crystal & space group & method & result \\
\hline
chalcopyrite CdSnSb$_{2}$ & - & r2SCAN+rVV10 & wavelength of the reflectance dip 600 nm; R$_{min}$ at the reflectivity dip 36 % \\
monoclinic TlNiSO$_{4}$ & P2$_{1}$/m, No. 11 & r2SCAN+U & net spin moment 0.00 μB/atom \\